Task: estimate the r2SCAN+rVV10 result for the (0 1 0) surface of scandium cobalt antimonide Sc₄CoSb (space group C2/c, no. 15) (thickness t = 12.2 Å).
Answer: work function 3.48 eV

Q: What does DFT (r2SCAN) give for a neutral Sb interstitial in In7AlAs3Sb5 (space group P3m1) (48-atom cell, from the pure elements)?
A: The defect formation energy is 2.37 eV.

Task: estimate the DFT-PBEsol result for substitutional phosphorus on the selenium site (P(Se)) (next to 4 Zn) in CdZn₇S₆Se₂ (space group P1, no. 1) (substituted fraction x = 1/4).
Answer: energy of substitution 1.89 eV

Task: estimate the DFT-PBEsol result for V₈Al₄CN₃ (space group P3̄m1, no. 164).
Answer: enthalpy of formation -0.82 eV atom⁻¹

Q: What does DFT-PBEsol give for the (010) surface of GaAl4AsSb4 (space group Imm2) (10.7 Å film)?
A: The valence band maximum below the vacuum level is 4.85 eV.

Task: estimate the PET-MAD-S 1.6 (machine-learned potential) result for the (101̄1) surface of Pt-Cu compound PtCu₆ (space group R3̄m, no. 166) (thickness t = 10.4 Å).
Answer: surface formation energy 1.68 J m-2

Task: estimate the DFT-PBEsol result for a (110) film of ZrRhCuIn (about 9 Å thick, with Ag for the outermost Cu).
Answer: average nearest-neighbor distance ⟨d_NN⟩ 2.688 Å, thickness d from the bottommost to the topmost atom 7.186 Å and minimum distance d_min from a substitution site to any atom in the rest of the slab 2.778 Å

Q: What does DFT-PBEsol give for substitutional titanium on the antimony site (Ti(Sb)) (6-fold site) in Sb₄Te₃ (space group R3̄m, no. 166) (substituted fraction x = 1/16)?
A: The energy of substitution is -0.87 eV.